DFT results

| crystal | symmetry | system | functional | remark | result |
|---|---|---|---|---|---|
| Ba2LaRuO6 | R-3 | W substituting for Ba, 1 in 8 | r2SCAN | not the ground state | mean dopant–neighbour distance over the 9 closest atoms 2.405 Å; volume change per atom -0.337 % |
| MgAgCu | P4/nmm | Au substituting for Cu, 1 in 8 | PBEsol | - | mean dopant–neighbour distance over the 9 closest atoms 2.705 Å; volume change per atom 1.058 % |
| K2NiF4-type Ba₂ZrO₄ | - | Ti at the Ba position, 1 of 10 replaced | PBEsol | - | mean dopant–neighbour distance over the 9 closest atoms 2.714 Å; volume change per atom -2.818 % |
| c-Hf₃N₄ | - | As at the N position, 1 of 16 replaced | r2SCAN | doubtful | mean dopant–neighbour distance over the 9 closest atoms 2.721 Å |
| rhombohedral NaLa₂FeO₆ | R3̄, rhombohedral | Ti at the La position, 1 of 6 replaced | r2SCAN | doubtful: the result may have an error that comes from the set-up or the analysis | mean dopant–neighbour distance over the 9 closest atoms 2.383 Å |
| rhombohedral LiLa₂FeO₆ | R3̄, rhombohedral | Zr at the La position, 1 of 8 replaced | r2SCAN | not the ground state; doubtful: the result may have an error that comes from the set-up or the analysis | mean dopant–neighbour distance over the 9 closest atoms 2.454 Å |
| Mg4As3 | I-43d | Ag substituting for Mg, 1 in 16 | r2SCAN | - | mean dopant–neighbour distance over the 9 closest atoms 3.014 Å; volume change per atom 3.311 % |
| hexagonal Y₃Ir₂In₄ | P6̄, hexagonal | Au at the Ir position (next to 3 In and 6 Y), 25% Au-doped | r2SCAN | - | mean dopant–neighbour distance over the 9 closest atoms 3.013 Å; volume change per atom 1.415 % |
| Rb2CdSnCl6 | R-3 | Ca substituting for Rb, 1 in 8 | r2SCAN | doubtful: the result may have an error that comes from the set-up or the analysis | mean dopant–neighbour distance over the 9 closest atoms 3.244 Å |
| orthorhombic SrLaNiO₄ | Cmcm, orthorhombic | Zr at the La position, 1 of 4 replaced | r2SCAN | doubtful: the result may have an error that comes from the set-up or the analysis | mean dopant–neighbour distance over the 9 closest atoms 2.388 Å |
| hexagonal Ba₂Cu₆P₃ | P6̄2m, hexagonal | La at the Ba position, 1 of 6 replaced | r2SCAN | - | mean dopant–neighbour distance over the 9 closest atoms 3.115 Å; volume change per atom -5.759 % |
| trigonal FeAl₆Ge₂ | P31m, trigonal | Si at the Ge position, 1 of 12 replaced | r2SCAN | doubtful: the cells may differ in a second way, such as a distortion that only some of them made, so their differences needn't come from the stated change | mean dopant–neighbour distance over the 9 closest atoms 2.681 Å |